DFT results

Si vacancy near the interface of SiO₂ on the polar faces of 4H-SiC (model 3), 0.6 Å into the 4H-SiC from interface 1, the Si face, (0001), of 4H-SiC against SiO2, at a site bonded to 3 C + 1 O by HSE06 (remark: one site in one model; the defect moves or rebonds away from this site; includes a wider rearrangement of the stack; its rebonding leaves an atom further out short of a bond; a broken-symmetry spin state; this method missed its lab check; includes rebonding) -> E_vert(+1 → +2) − E_V in 4H-SiC 0.52 eV, energy gained by relaxing the defect in charge state +2 from the geometry of charge state +1 0.82 eV, mass-weighted displacement ΔQ between charge states +2 and +1 12.1 amu^½ Å